First-principles data

As3 Ca12 N4 P1 (space group Pm) | PBEsol | mean distance from As to its 12 nearest neighbours 3.338 Å | mean distance from P to its 12 nearest neighbours 3.325 Å